Task: estimate the detailed balance with unit sticking on r²SCAN+rVV10//rev-vdW-DF2 result for Ir(CH₂CHCH₂)(CO)₃ adsorbed on the Al/Ir termination of IrAl(110) (remark: the same calculation in rev-vdW-DF2 missed its lab check on binding energies; some starts fell apart, so it may be short-lived).
Answer: log10 of the desorption rate constant in s⁻¹ at 200 °C -22.7, log10 of the desorption rate constant in s⁻¹ at 300 °C -15.3 and log10 of the desorption rate constant in s⁻¹ at 400 °C -10.1

Task: estimate the detailed balance with unit sticking on rev-vdW-DF2 result for NiF₂ adsorbed at the Ni-terminated (100) face of δ-Ni₂Si, with axes b < a < c (remark: this method missed its lab check on binding energies; a pose with a barely broken bond is lower; some starts fell apart, so it may be short-lived).
Answer: log10 of the desorption rate constant in s⁻¹ at 200 °C -13.9, log10 of the desorption rate constant in s⁻¹ at 300 °C -8.6 and log10 of the desorption rate constant in s⁻¹ at 400 °C -4.9

Q: What does detailed balance with unit sticking on optB88-vdW//rev-vdW-DF2 give for SiH2Br2 adsorbed on W(110) (remark: the same calculation in rev-vdW-DF2 missed its lab check on binding energies; some starts fell apart, so it may be short-lived)?
A: The log10 of the desorption rate constant in s⁻¹ at 200 °C is -11.4, the log10 of the desorption rate constant in s⁻¹ at 300 °C is -6.5 and the log10 of the desorption rate constant in s⁻¹ at 400 °C is -3.1.

Q: What does detailed balance with unit sticking on optB88-vdW//rev-vdW-DF2 give for SiO adsorbed on the Si-terminated TaSi₂(101̄2) surface (remark: the same calculation in rev-vdW-DF2 missed its lab check on binding energies)?
A: The log10 of the desorption rate constant in s⁻¹ at 200 °C is -10.2, the log10 of the desorption rate constant in s⁻¹ at 300 °C is -5.6 and the log10 of the desorption rate constant in s⁻¹ at 400 °C is -2.3.

Task: estimate the detailed balance with unit sticking on optB88-vdW//rev-vdW-DF2 result for Al(CH3CH(CH2)CH3)2Cp adsorbed on Al-terminated Al3Ti(110) (remark: the same calculation in rev-vdW-DF2 missed its lab check on binding energies).
Answer: log10 of the desorption rate constant in s⁻¹ at 200 °C 8.5, log10 of the desorption rate constant in s⁻¹ at 300 °C 10.2 and log10 of the desorption rate constant in s⁻¹ at 400 °C 11.4

Task: estimate the detailed balance with unit sticking on optB88-vdW//rev-vdW-DF2 result for c-C(CHCH₃)CHCHCHCH/Ru(101̄1) (remark: the same calculation in rev-vdW-DF2 missed its lab check on binding energies).
Answer: log10 of the desorption rate constant in s⁻¹ at 200 °C -20.7, log10 of the desorption rate constant in s⁻¹ at 300 °C -13.8 and log10 of the desorption rate constant in s⁻¹ at 400 °C -8.9

Q: What does detailed balance with unit sticking on RPBE//rev-vdW-DF2 give for Cl* on Co(0001) (remark: the same calculation in rev-vdW-DF2 missed its lab check on binding energies)?
A: The log10 of the desorption rate constant in s⁻¹ at 200 °C is -19.1, the log10 of the desorption rate constant in s⁻¹ at 300 °C is -13.3 and the log10 of the desorption rate constant in s⁻¹ at 400 °C is -9.2.

Q: What does detailed balance with unit sticking on optB88-vdW//rev-vdW-DF2 give for Co(CO)4 adsorbed on Si-terminated CoSi2(111) (remark: the same calculation in rev-vdW-DF2 missed its lab check on binding energies)?
A: The log10 of the desorption rate constant in s⁻¹ at 200 °C is 0.8, the log10 of the desorption rate constant in s⁻¹ at 300 °C is 4.0 and the log10 of the desorption rate constant in s⁻¹ at 400 °C is 6.2.